Calculations on Ba2N2S in C2/c with r2SCAN+rVV10 yield an E_form of -1.40 eV per atom.
Calculations on Sc4AgAu2Zn in R-3m with r2SCAN yield a nearest-neighbour bond length d(Sc–Au) of 2.87 angstrom, a nearest-neighbour bond length d(Sc–Zn) of 2.90 angstrom and a nearest-neighbour bond length d(Sc–Ag) of 2.93 angstrom.